Computed values

At the DFT-HSE06 level, interstitial H near the interface of SiO2 on relaxed Si0.25Ge0.75(001) (8.7 Å into the Si0.25Ge0.75 from interface 1, bonded to 1 Ge + 1 Si at charge +1, bonded to 1 Si at charge -1) (remark: one site in one model; a metastable level; its depth differs with its charge; this method missed its lab check; includes rebonding) shows a vertical trap level above E$_{V}$ of Si$_{0.25}$Ge$_{0.75}$, charge state -1 → 0 of -0.08 eV, an E$_{relax}$ after vertical transition (-1 → 0) of 0.29 eV and a configuration-coordinate difference ΔQ between the 0 and -1 charge states of 7.7 amu^½ Å.